DFT results

non-crystalline InGaZnO4, In atom (bonded to 6 O; 3.03 Å from the defect) at interstitial H (charge -1; as a hydroxyl; nearest metals Ga at 2.6 Å, Zn at 2.6 Å, Zn at 2.7 Å, In at 3.0 Å and Ga at 3.2 Å) by r2SCAN meta-GGA (remark: such values missed their lab check, which had only other elements; a learned potential made the glass; it may ionize in a larger cell; metals trap two of the electrons, and in HSE06 such forms are almost never as stable as charge +1; includes a lasting rearrangement of the glass; the sign means little, as η is near 1) => quadrupole coupling constant C_Q of ¹¹⁵In -182 MHz, quadrupolar asymmetry 0.96